Computed values

- low-density a-InGaZnO₄ model with ρ = 4.75 g·cm⁻³, O atom (bonded to 2 In, 1 Ga and 1 Zn; 3.37 Å from the defect) at an O vacancy holding one H (charge +1; as H on metal; the missing O was bonded to 2 In and 1 Ga; nearest metals Ga at 1.9 Å, In at 2.4 Å, In at 2.9 Å, Zn at 3.3 Å and Zn at 4.0 Å): r2SCAN (remark: not checked against measurements; a learned potential made the glass; without the cell's charged background, about 0.2 eV higher per unit of positive charge; with the core hole its sign may differ) initial-state contribution to the O 1s binding energy shift from the average over O atoms in the defect-free film 0.00 eV, initial-state O 1s core-level binding energy shift relative to the same atom in the defect-free structure -0.28 eV